| Compound | Space group | Case | Functional | Height above the unrelaxed terrace [Å] | Shortest Zn-Cu distance [Å] |
|---|---|---|---|---|---|
| Cu | Fm-3m | solute Zn on the (100) surface, unreconstructed, with the step along [011], on the vicinal (9 -1 1) surface with terraces 11.4 Å wide, one Zn per 7.6 Å of step, with Zn as an adatom on the terrace | PBEsol | 1.65 | 2.45 |